First-principles data

When those unreacted O-H bonds that were held in place (4 per cell) around the step O-H* + Mo(NtBu)2(NMe2)2 → O-Mo(NtBu)2(NMe2)* + HNMe2 on α-cristobalite SiO2(101) with 4.9 single silanols per nm² (1.6 nm² cell) is calculated with finite-field PBEsol (remark: not checked against measurements; each bond is taken as a local mode), the total IR int. of their str. modes (before step, out-of-plane E-field) is 24 km/mol. We ran PBEsol ΔSCF on r2SCAN+rVV10 geometries on a surface Hf atom (bonded to 6 O, and to F of the adsorbate; 1.1 Å below the adsorbate-free surface's top heavy atom; Hf-O 1.97 to 2.62 Å, Hf-adsorbate F 2.16 Å) beside reacted hexafluorobutadiene (split into C4F4 (on Hf and O) and 2 × F (on Hf)) on bare m-HfO$_2$(001) surface (surface coverage 0.95 nm⁻²) (remark: its lab check passed, but had no case like this; the surface is metastable, as it has a lower form; other products may be lower; less sure for a transition metal in a compound) and found that its Hf 4f7/2 core-level shift with respect to the substrate line is -0.26 eV. When V_O near the orthorhombic HfO$_2$(100)/amorphous SiO$_2$ interface (orthorhombic HfO$_2$, 3.0 Å from interface 1, Hf CN = 4) is calculated with HSE (remark: one site in one model; shallow levels aren't counted), the lowest-formation-energy charge state at the VBM of orthorhombic HfO$_2$ is 2 e and the most stable charge state for E$_F$ at the conduction band minimum of orthorhombic HfO$_2$ is -2 e. We ran rev-vdW-DF2 on the reaction chd* → cyclo[CH2CHCHCHCHCH]* + H* on Ru(0001) precovered with 11.8 H per nm² (1.02 nm² cell, chd: 1,3-cyclohexadiene) and found that its transition-state C–H bond length for the bond being broken is 1.39 Å, its magnitude of the TS imaginary frequency with the slab atoms held fixed is 571 1/cm, its transition-state net Bader charge of the adsorbate is -0.24 e and its ΔE$_{ZPE}$‡ for the forward reaction is -0.12 eV. We ran LAK with a full core hole on r2SCAN geometries on an O atom (neighbours Ga at 1.84 Å (which has 4 O), Ga at 1.90 Å (5 O), Ga at 1.91 Å (3 O); 2.96 Å from the defect) at an O vacancy (charge 0; the missing O was bonded to 1 In and 2 Ga; nearest metals Ga at 1.3 Å, Ga at 1.7 Å, In at 2.5 Å, Ga at 3.1 Å and Ga at 3.4 Å) in a-In–Ga–Zn–O with cation ratio In:Ga:Zn = 1:4:1 (remark: such values missed their lab check; a learned potential made the glass) and found that its E$_{onset}$(with defect) − E$_{onset}$(without defect) for the same atom's O K-edge absorption is -0.37 eV and its centre-of-gravity shift of the O K-edge absorption spectrum with respect to the same atom in the defect-free cell is -0.03 eV. We ran rev-vdW-DF2 on a 5-layer WSe$_2$ film with layer sequence AbA BcB CbC BaB AcA (anion sites in capitals, lettered from the bottom) (bottom-up stacking notation, uppercase anions) (remark: not checked against measurements; sensitive to the choice of valence shells) and found that its interlayer binding energy per unit area per interface is 22.63 meV Å⁻². When outward diffusion of N at the stepped Rh(211) surface (1.4 N atoms/nm², from its most stable site 2.15 to 4.3 Å deep to that up to 2.15 Å deep) is calculated with BEEF-vdW on rescaled rev-vdW-DF2 geometries (remark: the same calculation in rev-vdW-DF2 missed its lab check), the ZPE-uncorrected overall barrier is 1.06 eV. When a complex of the carbon interstitial and aluminum at a substitutional site in Si (total magnetization (μB): 1 for q = 0, 0 for q = -1, metastable minimum for q = -1) is calculated with HSE, the configuration-coordinate difference ΔQ between the q = 0 and q = -1 equilibrium geometries is 0.89 amu^½ Å and the max. atomic displacement, 0/-1 is 0.08 Å. We ran LAK on r2SCAN geometries on an O atom (neighbours Zn at 2.06 Å (which has 5 O), In at 2.07 Å (5 O), In at 2.13 Å (5 O), In at 2.52 Å (4 O); 3.06 Å from the defect) at an O vacancy holding one H (charge -1; as H on metal; the missing O was bonded to 4 In; nearest metals In at 1.9 Å, In at 2.0 Å, In at 2.3 Å, In at 2.9 Å and Zn at 3.7 Å) in amorphous In-Zn oxide (In:Zn = 5:1) (remark: such values missed their lab check; a learned potential made the glass; it may ionize in a larger cell; metals trap two of the electrons, and in HSE06 such forms are almost never as stable as charge +1) and found that its C_Q(¹⁷O) is -3.29 MHz and its EFG asymmetry parameter η is 0.62. When a complex of a vacant nitrogen site and a magnesium dopant on a boron site in hexagonal BN (at the measured lattice, charge 0, atom: B with 2 N at 1.42 to 1.46 Å, 1.4 Å from the defect) is calculated with HSE06 ΔSCF on r2SCAN geometries (remark: such values missed their lab check, which had only other elements), the B 1s core-level shift relative to the perfect crystal is 0.11 eV. When NH2NH adsorbed on Mo(321) precovered with 12.6 NH per nm² (1.11 nm² cell) is calculated with rev-vdW-DF2 (remark: this method missed its lab check on clean surfaces), the formation energy ΔE$_f$ with respect to gaseous NH$_3$ and H$_2$ is 0.29 eV and the ΔΔE_ads vs. clean surface (positive = weaker binding) is 0.63 eV. When a ruthenium dopant on an indium site in bixbyite In$_2$O$_3$ (S$_6$ In site, charge state +2, 3 unpaired electrons, phonon scattering by free carriers neglected, 1e20 cm⁻³ defects) is calculated with r2SCAN + T-matrix and Boltzmann transport (remark: this method missed its lab check on dopants that give free carriers; the defect's scattering is probably a little low; leaves out scattering by the defect's spin or reorientation; the change in the bonds probably reaches beyond the atoms calculated), the κ$_L$ (300 K, boundary MFP 20 nm) is 3.51 W/(m K), the κ$_L$ (300 K, boundary MFP 100 nm) is 5.83 W/(m K) and the κ$_L$ (300 K, boundary MFP 1000 nm) is 9.88 W/(m K). We ran ωB97M-V/SMD//B3LYP-D4 with no outer waters on the water-solvated [Te(HO$_2$)$_2$(OH)$_2$(H$_2$O)] complex (distorted square pyramidal, singlet, ligand bound by 2 O, protonated at O ×2; ligand, in any protonation state: peroxide) and found that its HOMO energy is -9.467 eV, its LUMO energy (may be a diffuse state) is 0.415 eV, its continuum solvation energy is -130.8 kJ/mol and its electric dipole moment (μ) is 6.91 D. We ran PBEsol (partly with r2SCAN force constants) + T-matrix and Boltzmann transport on a zinc dopant on a silicon site in 4H-CSi in P6$_3$mc, no. 186 (4H, Si(h) site, q = -1, S = 1/2, n$_{def}$ = 1×10²⁰ cm⁻³, no phonon-carrier scattering) (remark: the same calculation in r2SCAN missed its lab check on dopants that give free carriers; the defect's scattering is probably a little low; leaves out scattering by the defect's spin or reorientation; rough, as its electronic state depends on the k-points; sensitive to a small gap between the defect's levels) and found that its average inverse relaxation time for phonon-defect scattering at 2 THz (force-constant change ΔK only) is 0.37 ns⁻¹, its average inverse relaxation time for phonon-defect scattering at 3 THz (force-constant change ΔK only) is 1.9 ns⁻¹, its average inverse relaxation time for phonon-defect scattering at 4 THz (force-constant change ΔK only) is 6.7 ns⁻¹, its average inverse relaxation time for phonon-defect scattering at 6 THz (force-constant change ΔK only) is 55 ns⁻¹, its average inverse relaxation time for phonon-defect scattering at 8 THz (force-constant change ΔK only) is 140 ns⁻¹ and its average inverse relaxation time for phonon-defect scattering at 12 THz (force-constant change ΔK only) is 96 ns⁻¹. We ran r2SCAN on HSE06 geometries on Ga on As's site next to interstitial H in zinc-blende GaAs in F-43m (charge 0, spin 1/2, about Cs symmetry, nucleus: As with 4 Ga at 2.44 to 2.46 Å, 4.11 Å from the atom with the most spin, mean of 2 alike) (remark: the isotropic part lacks core polarization; in a test radical the isotropic part was over 25% off the all-electron value) and found that its ⁷⁵As isotropic hyperfine coupling constant a$_{iso}$ is 30.9 MHz and its axial hyperfine interaction parameter b for ⁷⁵As (where A∥ = a + 2b) is 14.9 MHz. We ran r2SCAN on HSE06 geometries on a complex of a vacant oxygen site and a tungsten dopant on a hafnium site in HfO$_4$Zr in Pc, no. 7 (polar orthorhombic phase, Hf and Zr in alternate (001) planes, charge -1, spin 1/2, on the O site with 1 Hf and 2 Zr at a mean 2.11 Å, about C1 symmetry, nucleus: O with 2 Zr at 2.02 to 2.19 Å and 1 Hf at 2.11 Å, 3.56 Å from the atom with the most spin) (remark: this charge is never the stable one; the ground state is unsure; in a test radical the isotropic part was over 25% off the all-electron value) and found that its isotropic part of the ¹⁷O hyperfine tensor is -5.68 MHz and its anisotropic ¹⁷O hyperfine coupling constant b (A∥ = a + 2b) is -1.81 MHz.